According to r2SCAN, rhombohedral Ga3Dy in R-3m, #166 has a modulus of rigidity of 50 GPa and a Young's modulus E of 123 GPa.